Simulation summary

r²SCAN + T-matrix and Boltzmann transport gives the Ge(B) defect in cubic boron phosphide (charge +1, no free-carrier scattering, 1e20 defects/cm³) (remark: this method missed its lab check on dopants that give free carriers) a lattice thermal conductivity reduction at 300 K of 64 % and an additional thermal resistivity at 300 K of 3.8 m K/kW.

HSE06 (partly with r²SCAN force constants) + T-matrix and Boltzmann transport gives the W(B) defect in c-boron nitride (charge +1, 2 unpaired electrons, no free-carrier scattering, 1e20 defects/cm³) (remark: the same calculation in r2SCAN missed its lab check on dopants that give free carriers; the defect's scattering is probably a little low; leaves out scattering by the defect's spin or reorientation; from a small supercell, whose images affect the defect strongly) a lattice thermal conductivity reduction at 300 K of 67 % and an additional thermal resistivity at 300 K of 2.2 m K/kW.

PBEsol (partly with r²SCAN force constants) + T-matrix and Boltzmann transport predicts that the Sc(Zn) defect in wurtzite zinc oxide (P63mc) (charge +1, no free-carrier scattering, 1e20 defects/cm³, averaged over directions) (remark: the same calculation in r2SCAN missed its lab check on dopants that give free carriers; the defect's scattering is probably a little low) has a lattice thermal conductivity reduction at 300 K of 12 % and an additional thermal resistivity at 300 K of 3.1 m K/kW.

r²SCAN + T-matrix and Boltzmann transport gives As on Ga's site in ZnInGaO4 (R3m) (ordered model, charge +2, no free-carrier scattering, 1e20 defects/cm³, averaged over directions) (remark: this method missed its lab check on dopants that give free carriers; the defect's scattering is probably a little low; the real, disordered material conducts heat much less well; probably a little high, from the phonon mesh) a lattice thermal conductivity reduction at 300 K of 9.7 % and an additional thermal resistivity at 300 K of 4.3 m K/kW.